Simulation summary

monoclinic hafnium oxide, Br on the O site (Br_O), O site surrounded by 3 Hf atoms averaging 2.08 Å away, m_tot(q = +3) = 0 μB, m_tot(q = +2) = 1 μB
functional: HISS
remark: it has rearranged away from the named sites; a lower electronic state was found; one charge is never the lowest (negative U); such barriers missed their lab check, and real ones can be far lower
nonradiative electron capture barrier in the Marcus approximation, charge state +3 before capture: 0.36 eV

α-quartz SiO2 (space group P3221), Mg on Si's site next to Sn on Si's site, net spin 0 μB at charge 0 and 1 μB at charge -1
functional: DD-r2SCAN
remark: it has rearranged away from the named sites; a lower electronic state was found; one vibration describes it poorly; the carrier changes its orbital on the way; such barriers missed their lab check, and real ones can be far lower
nonradiative electron capture barrier in the Marcus approximation, charge state 0 before capture: 0.09 eV
classical barrier to hole trapping by the defect in charge state -1, from configuration-coordinate curves: 0.02 eV
Marcus barrier for hole capture in charge state -1: 0.00 eV

silicon-I, Cl-Sb pair (Cl_i–Sb_Si), net spin moment: 1 μB for charge +1, 0 μB for charge 0, metastable defect configuration for charge +1
functional: HISS
remark: it has rearranged away from the named sites; one charge is never the lowest (negative U); the pair isn't bound at some charges; one vibration describes it poorly; such barriers missed their lab check, and real ones can be far lower
Marcus barrier for hole capture in charge state 0: 0.30 eV

beta-silicon nitride, vacancy-Si pair (V_N–Si_N), N sites: CN = 3 to Si, d_avg = 1.73 Å, and CN = 3 to Si, d_avg = 1.74 Å, M = 0 μB (q = +2), 1 μB (q = +1), metastable at q = +2
functional: HSE06
remark: such barriers missed their lab check, and real ones can be far lower
nonradiative electron capture barrier in the Marcus approximation, charge state +2 before capture: 2.50 eV
classical barrier to hole trapping by the defect in charge state +1, from configuration-coordinate curves: 0.06 eV
Marcus barrier for hole capture in charge state +1: 0.04 eV

4H-silicon carbide, Pt on the Si site (Pt_Si), at the h site of Si, total magnetic moment 3 μ_B for q = -1 and 2 μ_B for q = -2
functional: HISS
remark: such barriers missed their lab check, and real ones can be far lower
nonradiative electron capture barrier in the Marcus approximation, charge state -1 before capture: 0.14 eV

wurtzite GaN (space group P63mc), Ga on N's site, net spin 0 μB at charge +4 and 1 μB at charge +3
functional: HISS
remark: one charge is never the lowest (negative U); an unsure charge correction; such barriers missed their lab check, and real ones can be far lower
nonradiative electron capture barrier in the Marcus approximation, charge state +4 before capture: 1.26 eV
classical barrier to hole trapping by the defect in charge state +3, from configuration-coordinate curves: 0.15 eV
Marcus barrier for hole capture in charge state +3: 0.12 eV

β-gallium oxide, O monovacancy (V_O), at the O site with 3 Ga neighbors (average distance 1.91 Å), spin moment 0 μB in the +2 charge state and 1 μB in the +1 charge state, with the +2 charge state in a metastable structure
functional: HSE06
remark: one charge is never the lowest (negative U); one vibration describes it poorly; the host also self-traps holes; from an extrapolated curve; such barriers missed their lab check, and real ones can be far lower
Marcus barrier for hole capture in charge state +1: 0.14 eV